First-principles data

tetragonal AmOBr (P4/nmm), neutral point defect Cu_i, 24 atoms per supercell by HSE06 => total spin moment ms of the cell 49 μB, largest local spin magnetic moment μ_spin 5.430 μB
CaZnSn (F-43m), (110) surface, 11.7 Å film by r2SCAN+D3(BJ)-ATM => vacuum work function 3.57 eV
tetragonal potassium sodium aluminum silicide KNaAl2Si2 (P4mm), point defect Ge_Al, 1 out of 16 by r²SCAN (remark: doubtful: the k-mesh, or the interpolation on it, may be too coarse) => unit cell dimension a 4.172 angstrom, length of lattice vector c 8.052 angstrom, ⟨d⟩ from the doped site to its 4 NNs 2.551 angstrom, ΔV_atom/V_atom 0.134 %
Rh2CuAl3 (P4/mmm), (110) surface, 8.3 Å film by r²SCAN => electronic density of states near the Fermi level (within about 0.2 eV) 0.477 states/eV per atom
A15 Nb3Al (Pm-3n), point defect Re_Al, 1 out of 8 by GGA-PBEsol => electronic density of states near the Fermi level (within about 0.4 eV) 1.112 states/eV per atom
tetragonal SrPt2GaAl intermetallic (I-4m2), (100) slab, 8.4 Å thick by r²SCAN => mean nearest-neighbor separation 2.632 angstrom, distance between the top and bottom atomic planes of the slab 6.269 angstrom, minimum nearest-neighbour distance 2.462 angstrom
K2Rb2CdP2 (R3m) by N12-SX => mixing enthalpy with respect to R-3m Rb4CdP2 and R-3m K4CdP2 7.445 meV atom⁻¹
monoclinic titanium niobium molybdenum selenide Ti2NbMoSe8 (Cm) by r²SCAN => spin polarisation of the electronic states near the Fermi level 18.08 %
tetragonal Ti4Nb4Rh intermetallic (I4/mmm), point defect Ta_Nb, 1 out of 12 by SOGGA => electronic density of states near the Fermi level (within about 0.4 eV) 1.361 states/eV per atom
monoclinic W2S3Te (C2/m), 2D slab, 4L by PET-MAD-S 1.6+D3(BJ) (machine-learned potential) => energy of cleavage 0.47 J/m²
trigonal potassium lithium lutetium antimonide KLi2LuSb2 (P-3m1) by GGA-PBEsol => θD from the mean sound velocity 229.2 K
tetragonal VCo2Pt intermetallic (P4/mmm), neutral point defect v_Co, 32-atom supercell, elemental reference states by GGA-PBEsol => E_f 2.01 eV